Simulation summary

According to RPBE on r2SCAN+rVV10 geometries, Li single atom on divacancy-defective freestanding h-BN monolayer (remark: the same calculation in r2SCAN+rVV10 missed its lab check) has a binding energy (at its deepest site, against the free atom, positive if bound) of 4.37 eV, an energy relative to the free atom (at the transition state for passing through) of -3.84 eV, an energy relative to an adatom on the pristine sheet (at its deepest site) of -4.44 eV and an energy relative to an adatom on the pristine sheet (at the transition state for passing through) of -3.90 eV.

At the binary-encounter-Bethe (BEB) theory on Hartree-Fock orbitals with an ωB97M-V threshold level, gaseous MoOS2 (name: oxodisulfidomolybdenum) (remark: not checked against measurements; Hartree-Fock's electronic state may differ from DFT's) shows a total electron-impact ionization cross section at 70 eV of 12.6 Å², a total electron-impact ionization cross section at 100 eV of 12.1 Å², a total electron-impact ionization cross section at 200 eV of 9.48 Å², a total electron-impact ionization cross section at 500 eV of 5.53 Å² and a total electron-impact ionization cross section at 1000 eV of 3.34 Å².

According to PBE0-D3(BJ), gaseous BCl2(OiPr) has a shortest B-Cl distance (centre to ligand) of 1.755 Å, a longest B-Cl distance (centre to ligand) of 1.765 Å, a B-O distance (centre to ligand) of 1.329 Å, an intrinsic atomic orbital charge on the central B of 0.34 e and a Bader charge on the central B of 2.18 e.

According to r2SCAN on r2SCAN+rVV10 geometries, a surface O atom (bonded to Ga and In, and to Al of the adsorbate; 0.3 Å below the adsorbate-free surface's top heavy atom) beside intact adsorbed AlCl3 on clean amorphous InGaZnO4 (areal coverage of 0.86 per square nanometer) (remark: one small patch, and a learned potential made the glass) has a Bader charge of O (ground state) of -1.38 e and a Bader charge of O (with the core hole, counting its charge) of -0.83 e.

According to a mean-field microkinetic model on optB88-vdW//rev-vdW-DF2 (worse than guessing on published processes), thermal ALD of Rh on Rh(111) from Rh(EtCp)(CO)2, then H2O (doses: 10 Pa for 2 s then 100 Pa for 10 s, with 5 s purges) (remark: this model missed its lab check; the model has no sink for the precursor's carbon, so any that stays limits growth; self-limited growth) has a net Rh growth per cycle (400 °C) of 22 atoms/nm².

According to PBEsol (partly with r2SCAN force constants) + T-matrix and Boltzmann transport, a Te-on-Sb substitution (Te_{Sb}) in zinc-blende gallium antimonide in F-43m (charge state +1, free-carrier scattering neglected, defect concentration 1 × 10²⁰ cm⁻³) (remark: the same calculation in r2SCAN missed its lab check on dopants that give free carriers; the defect's scattering is probably a little low; the host's gap nearly or wholly closes in this functional) has a reduction of the lattice thermal conductivity at 300 K of 12 % and an added thermal resistivity at 300 K of 4.4 m K/kW.

At the r2SCAN+rVV10 level, one Sn atom on suspended single-layer 1H-WS2 with a vacancy cluster of one W plus three nearest-neighbour S atoms, cut from the top face (adsorption site on approach from below) shows a Bader charge of Sn of 0.68 e, a Hirshfeld moment of Sn of 0.00 μB, a net spin moment of 0 μB, a shortest Sn-S distance of 2.70 Å and a shortest Sn-W distance of 3.19 Å.

According to r2SCAN, an In atom (neighbours O at 2.06, 2.10, 2.11, 2.12 and 2.24 Å; nearest metal In at 3.19 Å; 2.28 Å from the defect) at an O vacancy (charge +1; the missing O was bonded to 4 In; nearest metals In at 2.2 Å, In at 2.2 Å, In at 2.3 Å, In at 2.3 Å and Ga at 3.8 Å) in amorphous multicomponent oxide with In, Ga and Zn cations in a mole ratio of 3:1:1 (remark: a learned potential made the glass; it may ionize in a larger cell; this form is never the stable one in HSE06) has a net s spin on the atom (in its PAW sphere) of 0.003 electrons, a net p spin on the atom (in its PAW sphere) of 0.001 electrons and a net d spin on the atom (in its PAW sphere) of 0.002 electrons.

At the rev-vdW-DF2 level, the elementary step cyclo[CH(SiH2)CHCHCHCH]* → C5H5* + SiH2* on C49-TiSi2(021) (Si termination, cell axes a < c < b) shows a Si-C distance in the transition state (breaking bond) of 2.35 Å, a magnitude of the transition state's imaginary frequency (rigid slab) of 94 cm-1, a net Bader charge on the adsorbate in the transition state of -0.64 e and a zero-point correction to the forward barrier of -0.01 eV.

At the r2SCAN on r2SCAN+rVV10 geometries level, a C atom (bonded to 2 H and 2 C; C-C 1.50 to 1.52 Å) of intact adsorbed Ru(EtCp)2 on clean RuAl(110) surface (areal coverage of 1.00 per square nanometer) (remark: partly dissociated, with a bond stretched by over 18%; at best metastable, as a reacted form is lower) shows a Bader charge of C (ground state) of 0.07 e, a Bader charge of C (with the core hole, counting its charge) of -1.08 e and an adsorbate's gain of Bader electrons with the core hole (which overstates the charge transfer) of 0.69.

At the PBEsol on HSE06 geometries level, an In-on-Al substitution (In_{Al}) in corundum (aluminum oxide) (charge +1, spin 1/2, about C1 symmetry, nucleus: Al with 6 O at 1.85 to 1.97 Å, 3.23 Å from the atom with the most spin) shows a quadrupole coupling eQVzz/h of ²⁷Al of -2.02 MHz and a net spin on the atom (in its Voronoi cell) of -0.001 electrons.

According to transition-state theory on RPBE//r2SCAN+rVV10, the etch step Br2(g) → Br (on 1 Ga) + Br (on 1 N) (Br2 breaking its Br-Br bond) on bare GaN(10-10) (0.99 nm² cell) (remark: not checked against measurements; a lower path may exist) has a log10 of the rate constant of crossing the barrier in s⁻¹ (from the adsorbed state, 25 °C) of 8.8, a log10 of the rate constant of crossing the barrier in s⁻¹ (from the adsorbed state, 250 °C) of 10.3 and a log10 of the rate constant of crossing the barrier in s⁻¹ (from the adsorbed state, 600 °C) of 11.1.